DFT results

TiZn3 in P4/mmm / r2SCAN / intrinsic resistivity at 300 K 13 uOhm cm